{"formula": "In2Ga2SSe3", "sg": "No. 156", "case": "chlorine-for-sulfur substitution (Cl_S), 1 out of 4", "xc": "PBE+D3(BJ)", "remark": "doubtful: the moment doesn't fit the electron count, so bands are partly filled on this k-mesh", "net spin magnetization integrated over the cell [μ_B]": 0.556, "maximum atom-resolved spin moment [μ_B]": 0.051}